DFT results

Within PBE, a sheet of HfSn₃S₇Se is found to have an average distance from each atom to its closest neighbor of 2.578 Å, a thickness between the outermost atoms of 3.128 Å, a unit cell dimension a of 7.430 Å, a unit-cell edge length b of 12.89 Å and an avg. NN distance at the Hf site (6 neighbors) of 2.605 Å.